1. Pb7SSe2Te4 (P1), Bi substituting for Te (site 4 of 4), 1 in 8: HSE06 calculated widest gap near the Fermi level 0.534 eV, calculated gap between filled and empty levels 0.000 eV
2. alpha-AgAlO₂, Zn_Al, 1 in 7: PBEsol substitution energy 5.27 eV
3. NbRhCo2 (P4/mmm), Fe substituting for Rh, 1 in 8: r2SCAN (remark: doubtful: the cells may differ in a second way, such as a distortion that only some of them made, so their differences needn't come from the stated change) density of states within about 0.4 eV of the Fermi level 0.671 states/eV per atom
4. RbAuSeS₂ (100) surface (C2/c), 12.1 Å film: HSE06 electron affinity 2.92 eV
5. Ti₃CuZn₂ (110) surface (P4/mmm), 5.9 Å film: PBEsol surface energy 1.91 J/m²
6. Ta5Sn, (010) film, about 14 Å thick ({110} on the underlying cubic axes): HSE06 calculated band gap 0.00 eV
7. HgCr2O4 (I41/amd), neutral Hg vacancy, 28-atom cell: PBE0 calculated gap between filled and empty levels 1.891 eV, net spin moment of the cell 0.000 μB, largest spin moment on one atom 2.485 μB
8. YSi₂ (P6/mmm), Ru_Si, 1 in 16: PBEsol density of states within about 0.4 eV of the Fermi level 0.410 states/eV per atom